Simulation summary

formula, symmetry, system, experiment, method, remark, result
C6H4N2S4, P21/c, -, -, vdW-DF2, doubtful: the gap is so narrow that the bands may be crossed or inverted, calculated lowest direct band-gap energy E_dir 0.146 eV
Cs2UO4, I4/mmm, -, -, r2SCAN+D3(BJ), -, lowest Γ-point phonon frequency excluding acoustic modes (imaginary reported as negative) 68.84 1/cm; average high-frequency dielectric constant 3.842; n∞ (orientational average) 1.960; Δn (ne − no) -0.197
rhombohedral bismuth iron oxide, -, -, -, PBEsol+DMFT, -, long-time d-shell moment in the paramagnet (maximum over sites) 4.686 Bohr magnetons; maximum equal-time d-shell moment 4.715 Bohr magnetons
MgCo2AsP, Cm, -, -, DFT (r2SCAN), "doubtful: the cells may be in different spin or electronic states, so their differences needn't come from the stated change", ΔE relative to the I4mm configuration -4.518 meV per atom
V5Zn2Al, I4/mmm, -, -, DFT (PBEsol), doubtful: the cell is unstable against strain in DFT, elastic modulus C11 176.3 GPa; elastic modulus C12 205.9 GPa; elastic modulus C13 112.9 GPa; elastic modulus C33 279.3 GPa; elastic modulus C44 97.16 GPa
CsYHgSe3, Cmcm, "under uniaxial strain of +1.5% in the [010] direction, other dimensions fixed", "unstrained CsYHgSe3 (orthorhombic, Cmcm): band gap 2.54 eV (single crystal, (001) face, measured on (001) crystal face)", M08-HX, -, calculated band gap 4.54 eV
BaMg2Cu3, P4/mmm, -, -, DFT (PBEsol), -, elastic modulus C33 110.1 GPa; elastic modulus C44 23.21 GPa; Poisson's ratio (Hill) 0.291; longitudinal wave speed cL in a polycrystal 3.914 km s⁻¹; S-wave velocity of the polycrystalline material 2.124 km s⁻¹; ΘD (elastic) 265.2 K
C10H24P2O4, C2/m, +2% uniaxial deformation along [001], -, PET-MAD-S 1.6+D3(BJ) (machine-learned potential), -, average volume per atom 9.3 Å³/atom
Ba6Zn2HgIn3, Immm, -, -, PET-OMat-S (machine-learned potential), -, E_f -0.35 eV per atom
cadmium monosulfide (CdS), P3m1, at the lattice parameters of HgS, unstrained CdS (P63mc): electron mass 0.2 m_e (at Γ), DFT (r2SCAN), -, conduction-band effective mass 0.15 m0
SrSiNbVO8, P3, -, -, PET-OMat-S (machine-learned potential), -, average volume per atom 14.6 Å³/atom
In2Ge5, R-3m, -, -, LAK, doubtful, "near-Fermi-level density of states (DOS, window half-width ≈ 0.2 eV) 0.423 states/eV per atom"
Sb2Al3PAs4, Imm2, -, -, DFT (r2SCAN), -, E_f -0.11 eV per atom
Ba3GeS4, P4/mmm, -, -, DFT (PBEsol), -, directionally averaged hole effective mass (harmonic mean) 0.367 m0
Ba2LaSbO6, R-3, "(0001) biaxial strain, ε = -1%", -, PET-OMat-S (machine-learned potential), -, average volume per atom 16.4 Å³/atom
Ti2Si2O7, C2/m, -, -, MVS, -, net magnetization 0.18 μB/atom